| compound | space group | system | theory | result | lab value |
|---|---|---|---|---|---|
| Al2BN3(100) | Cmc21, No. 36 | 8.9 Å thick layer | DFT-LDA | ionization energy 5.23 eV | - |
| Ag5Sr | P6/mmm, No. 191 | - | DFT (PBE) | lattice constant a 5.753 Å; lattice constant c 4.673 Å; density 7.772 g/cm³; mean distance to the nearest neighbour 2.942 Å; mean distance from Ag to its 6 nearest neighbours 2.869 Å | a = 5.68, c = 4.62 Å (D2d), density = 8.16 g/cm³ (hexagonal) |